| Formula | Symmetry | System | Functional | out-of-plane strain normal to (110) [%] |
|---|---|---|---|---|
| HfV3P2 | I4mm | +0.75% biaxial strain in the (110) plane | r2SCAN | -0.336 |
| Pb4CdS3Se2 | I4mm | +0.75% biaxial strain in the (110) plane | HSE06 | -0.154 |
| SrAl2Te4 | P4/nbm | -3% biaxial strain in the (110) plane | r2SCAN | 1.959 |
| GeSe2 | I-42d | +1.5% biaxial strain in the (110) plane | r2SCAN | -1.443 |
| CdZn3Se4 | P-4m2 | -0.75% biaxial strain in the (110) plane | HSE06 | 0.908 |
| TiWCu | P4/nmm | +3.6% biaxial strain in the (110) plane | r2SCAN | -2.744 |
| chalcopyrite CdSnAs2 | - | +1.6% biaxial strain in the (110) plane | PBEsol | -1.204 |
| Ba3Lu2O7 | I4/mmm | +2% biaxial strain in the (110) plane | r2SCAN | -1.498 |